DFT results

When Er₄Si₃ in I4̄3d is calculated with HSE (remark: 4f moments left out), the magnetic moment per atom is 0.00 Bohr magnetons per atom.

We ran r²SCAN on ZnHf₃Si₃ in C2/m and found that its magnetic moment per atom is 0.00 Bohr magnetons per atom.

We ran r²SCAN on PdCa₂O₄ in I4/mmm and found that its magnetic moment per atom is 0.00 Bohr magnetons per atom.

We ran r²SCAN on PaCsO₃ in Pm3̄m and found that its magnetic moment per atom is 0.00 Bohr magnetons per atom.

When AlAsO₃ in Pnma is calculated with PBE0, the magnetic moment per atom is 0.00 Bohr magnetons per atom.

When GaIrSr₂ in R3m is calculated with rev-vdW-DF2, the magnetic moment per atom is 0.00 Bohr magnetons per atom.

We ran HSE06+D3 on Ag₂GeTe₂Se in Cmc2₁ and found that its magnetic moment per atom is 0.00 Bohr magnetons per atom.

When aluminate sodalite Al₆Ca₄O₁₂S is calculated with r²SCAN, the magnetic moment per atom is 0.00 Bohr magnetons per atom.

We ran r²SCAN on BiPdBa in Pnma and found that its magnetic moment per atom is 0.00 Bohr magnetons per atom.

When BiGa₄As₃ in P4̄3m is calculated with r²SCAN+rVV10, the magnetic moment per atom is 0.00 Bohr magnetons per atom.

When Al₃Co₁₄Pr₂ in R3̄m is calculated with r²SCAN (remark: 4f moments left out), the magnetic moment per atom is 1.14 Bohr magnetons per atom.

When ScGdSi in I4/mmm is calculated with r²SCAN, the magnetic moment per atom is 2.69 Bohr magnetons per atom.

When Ba₅OS₄ in R3̄m is calculated with rev-vdW-DF2, the magnetic moment per atom is 0.00 Bohr magnetons per atom.

When Ni₅GeO₁₀B₂ in Pmc2₁ is calculated with r²SCAN+U (remark: the magnetic order is undecided), the magnetic moment per atom is 0.11 Bohr magnetons per atom.

When CuPt₂Sr₂ in Immm is calculated with r²SCAN, the magnetic moment per atom is 0.00 Bohr magnetons per atom.

We ran r²SCAN on MnY₄Te₇ in Cm and found that its magnetic moment per atom is 0.00 Bohr magnetons per atom.

We ran r²SCAN on Sc3Rh2Ga9 in Immm and found that its magnetic moment per atom is 0.00 Bohr magnetons per atom.

We ran r²SCAN on YCu4Zn8 in I4/mmm and found that its magnetic moment per atom is 0.00 Bohr magnetons per atom.

We ran r²SCAN on Mn₂Nd₂BaO₇ in I4/mmm (remark: 4f moments left out; the magnetic order is undecided) and found that its magnetic moment per atom is 0.67 Bohr magnetons per atom.

When SnMg₂GeN₄ in I4̄2m is calculated with r²SCAN, the magnetic moment per atom is 0.00 Bohr magnetons per atom.

When Na2ZnSiTe4 in I-42m is calculated with r²SCAN, the magnetic moment per atom is 0.00 Bohr magnetons per atom.

We ran r²SCAN on TiLu₂O₅ in Cmcm and found that its magnetic moment per atom is 0.00 Bohr magnetons per atom.

We ran r²SCAN+rVV10 on SrGeSe2 in Pmc21 and found that its magnetic moment per atom is 0.00 Bohr magnetons per atom.

We ran r²SCAN on Al₂Ni in I4/mmm and found that its magnetic moment per atom is 0.00 Bohr magnetons per atom.

We ran r²SCAN+rVV10 on Sn₆CsTe₈ in C2/m and found that its magnetic moment per atom is 0.00 Bohr magnetons per atom.

We ran r²SCAN on UCa₂O₅ in P2₁/c and found that its magnetic moment per atom is 0.00 Bohr magnetons per atom.

When Zr₃ScO in Pm3̄m is calculated with r²SCAN, the magnetic moment per atom is 0.00 Bohr magnetons per atom.

We ran r²SCAN on Pm₂SiO₄Se in Pbcm (remark: 4f moments left out) and found that its magnetic moment per atom is 0.00 Bohr magnetons per atom.

We ran HSE on InScTe₂ in R3̄m and found that its magnetic moment per atom is 0.00 Bohr magnetons per atom.

When Ca₂SrLi₄Si₂N₆ in C2/m is calculated with r²SCAN, the magnetic moment per atom is 0.00 Bohr magnetons per atom.

We ran GGA-PBEsol on TlLa4Se3 in I4/mmm and found that its magnetic moment per atom is 0.00 Bohr magnetons per atom.

We ran r²SCAN+rVV10 on Pd₃S in Cmcm and found that its magnetic moment per atom is 0.00 Bohr magnetons per atom.